{"compound": "Ga2ScY5O2", "space_group": "#38", "method": "DFT-r2SCAN", "mean separation ⟨d⟩ between scandium and its 2 closest neighbors [Å]": 2.300}